ScCo2 (Fd-3m)
functional: PBE
shear modulus G: 49.3 GPa
E: 133 GPa

LiYTl (P6<sub>3</sub>/mmc, #194)
functional: r²SCAN
shear modulus G: 37.4 GPa
E: 90 GPa